Simulation summary

Formula, System, Theory, Remark, Indium 3d core-level binding energy minus its mean value in the film without defects [eV]
amorphous In-Ga-Zn oxide (In:Ga:Zn = 10:1:1), "In atom (with a share of the trapped electrons; neighbours O at 2.17, 2.17, 2.21 and 2.22 Å; nearest metal In at 2.96 Å; 1.8 Å from the defect) at an O vacancy holding one H (charge -1; as H on metal; the missing O was bonded to 3 In; nearest metals In at 1.8 Å, In at 2.2 Å, In at 2.2 Å, In at 2.9 Å and In at 3.6 Å)", LAK ΔSCF on r2SCAN geometries, "not checked against measurements; a learned potential made the glass; it may ionize in a larger cell; metals trap two of the electrons, and in HSE06 such forms are almost never as stable as charge +1; without the cell's charged background, about 0.2 eV higher per unit of positive charge", -0.83